Simulation summary

Q: What does optB86b-vdW give for 2H-Ge (biaxially strained by -2.4% in the (10-10) plane, cell otherwise fixed) (remark: doubtful: the k-mesh, or the interpolation on it, may be too coarse)?
A: The lowest Γ-point phonon frequency excluding acoustic modes (imaginary reported as negative) is 36.96 1/cm.

Q: What does PBE give for ordered In2S1.5Se1.5 (space group R32) (-3.6% (10-10) biaxial strain)?
A: The lowest Γ-point phonon frequency excluding acoustic modes (imaginary reported as negative) is 45.96 1/cm.

Task: estimate the PBEsol result for AlB2-type TiB2 (sheared by +3.38% between the [0001] and [1-100] axes).
Answer: lowest Γ-point phonon frequency excluding acoustic modes (imaginary reported as negative) 492.6 1/cm

Task: estimate the PET-OMAD-S (machine-learned potential) result for NaYAsBr (space group R3m) (-1% (0001) biaxial strain).
Answer: lowest Γ-point phonon frequency excluding acoustic modes (imaginary reported as negative) 76.62 1/cm

Task: estimate the PBEsol result for YScN2 (space group P4/mmm) (under uniaxial strain of -4.5% in the [100] direction, other dimensions fixed).
Answer: lowest Γ-point phonon frequency excluding acoustic modes (imaginary reported as negative) -177.0 1/cm

Q: What does PBEsol give for a two-dimensional structure of BiInBr6?
A: The lowest Γ-point phonon frequency excluding acoustic modes (imaginary reported as negative) is 28.58 1/cm.

Q: What does PBE+D3(BJ) give for HfTe2 (space group P-3m1)?
A: The lowest Γ-point phonon frequency excluding acoustic modes (imaginary reported as negative) is 102.8 1/cm.

Task: estimate the PET-OMAD-S (machine-learned potential) result for t-HfO2 (uniaxial strain ε = -1.5% along [100]).
Answer: lowest Γ-point phonon frequency excluding acoustic modes (imaginary reported as negative) 45.06 1/cm

Task: estimate the PET-OMat-S (machine-learned potential) result for CoZnO2 (space group P3m1) (remark: not the ground state).
Answer: lowest Γ-point phonon frequency excluding acoustic modes (imaginary reported as negative) 89.31 1/cm

Q: What does SevenNet-l3i5 (machine-learned potential) give for chalcopyrite LiInTe2?
A: The lowest Γ-point phonon frequency excluding acoustic modes (imaginary reported as negative) is 39.79 1/cm.

Task: estimate the PBE+D3(BJ) result for TaS2 (space group P-3m1) (lattice fixed to that of HfS2).
Answer: lowest Γ-point phonon frequency excluding acoustic modes (imaginary reported as negative) 128.7 1/cm

Task: estimate the vdW-DF2 result for MoSeTe (space group R3m).
Answer: lowest Γ-point phonon frequency excluding acoustic modes (imaginary reported as negative) 123.4 1/cm

Q: What does PBEsol give for CaIn2Te4 (space group I-4)?
A: The lowest Γ-point phonon frequency excluding acoustic modes (imaginary reported as negative) is 47.25 1/cm, the ε∞ (isotropic average) is 9.306 and the directionally averaged long-wavelength refractive index is 3.050.

Task: estimate the r2SCAN result for AgBiO2 (space group C2/c).
Answer: lowest Γ-point phonon frequency excluding acoustic modes (imaginary reported as negative) 38.21 1/cm

Task: estimate the PBEsol result for Ca2OsH6 (space group Fm-3m) (+2% biaxial strain in the (110) plane).
Answer: lowest Γ-point phonon frequency excluding acoustic modes (imaginary reported as negative) 156.7 1/cm

Q: What does SevenNet-l3i5 (machine-learned potential) give for ordered Mg0.5Zn0.5O (space group P3m1) (uniaxial strain ε = -3% along [0001])?
A: The lowest Γ-point phonon frequency excluding acoustic modes (imaginary reported as negative) is 135.4 1/cm.

Task: estimate the MACE-MPA-0 (machine-learned potential) result for zinc-blende GaAs (space group F-43m) (uniaxial strain ε = -1% along [111]).
Answer: lowest Γ-point phonon frequency excluding acoustic modes (imaginary reported as negative) 248.8 1/cm

Task: estimate the PBE result for NiAl2 (space group Immm) (-2.4% (001) biaxial strain).
Answer: lowest Γ-point phonon frequency excluding acoustic modes (imaginary reported as negative) 199.1 1/cm

Q: What does PET-OMat-S (machine-learned potential) give for Nb3CN2 (space group Immm)?
A: The lowest Γ-point phonon frequency excluding acoustic modes (imaginary reported as negative) is 127.8 1/cm.

Q: What does GFN1-xTB (tight binding) give for a sheet of MoSe2 (+0.5% biaxial strain in its plane)?
A: The lowest Γ-point phonon frequency excluding acoustic modes (imaginary reported as negative) is 139.3 1/cm.

Q: What does PBE give for SnGe2SiO8 (space group Pmmm)?
A: The lowest Γ-point phonon frequency excluding acoustic modes (imaginary reported as negative) is 107.5 1/cm.

Q: What does PET-OMat-S (machine-learned potential) give for ordered Ta0.5Nb0.5Se4 (space group P422)?
A: The lowest Γ-point phonon frequency excluding acoustic modes (imaginary reported as negative) is 98.26 1/cm.

Task: estimate the PET-OMat-S (machine-learned potential) result for Ge3Hf3N8 (space group C2).
Answer: lowest Γ-point phonon frequency excluding acoustic modes (imaginary reported as negative) 49.26 1/cm

Q: What does PBE give for full-Heusler NbFe2Al?
A: The lowest Γ-point phonon frequency excluding acoustic modes (imaginary reported as negative) is 228.4 1/cm.